Simulation summary

HgAl2Te4 (space group I-4), at 2 GPa
functional: HSE06
calculated min. direct gap: 2.148 eV

BaTiO2S (space group Pm, no. 6), -0.8% uniaxial strain parallel to [010]
functional: GW (G0W0@PBEsol)
calculated bandgap: 3.4 eV